Simulation summary

When Fe3Co4 [R-3m] is calculated with GGA-PBEsol, the cell length a is 3.951 angstrom and the c lattice constant is 16.94 angstrom. We ran r²SCAN on a neutral B interstitial in Mg8In [I4/mmm] (27-atom cell) and found that its mean density of states in a window of roughly ±0.4 eV centred on EF is 0.338 states/eV per atom.